DFT results

A surface Ti atom (bonded to 5 O, and to N of the adsorbate; 1.5 Å below the adsorbate-free surface's top heavy atom; one of 2 alike) beside the adsorbed product of the step O-H* + Zr(NMe2)4 → O-Zr(NMe2)3* + HNMe2 on surface-hydroxylated anatase TiO<sub>2</sub>(001) (4.7 OH_t/nm²) (coverage = 0.78/nm2) was studied in r2SCAN on r2SCAN+rVV10 geometries (remark: the real surface's full reconstruction is left out; the product may have lower forms; less sure, as electrons probably drifted into a level that the hole pulls down), where its Q<sub>Bader</sub> of Ti (final state, incl. core-hole charge) equals 2.07 e.